Calculated properties

| formula | symmetry | case | theory | calculated E_g (direct) [eV] |
|---|---|---|---|---|
| RaMgSbH | P3m1 | constrained to the RaMgAsH lattice | DFT (PBEsol) | 2.279 |